DFT results

RuPtP (space group F-43m), +1% biaxial strain in the (110) plane, other dimensions held
functional: LAK
mean density of states in a window of roughly ±0.2 eV centred on EF: 0.332 states/eV per atom
average vF: 8.818 10⁵ m/s

Au3Sr4Sb (space group I4/mmm, no. 139)
functional: r²SCAN
mean density of states in a window of roughly ±0.2 eV centred on EF: 0.525 states/eV per atom
Hill-averaged shear modulus GH: 19.96 GPa
aggregate Young's modulus Y (VRH): 51.64 GPa
elastic constant C11: 64.62 GPa
elastic constant C12: 34.25 GPa
elastic constant C13: 26.49 GPa